First-principles data

compound, symmetry, theory, calculated E_g^dir [eV]
ordered Ta0.5Nb0.5O2, C2/m, HSE, 1.14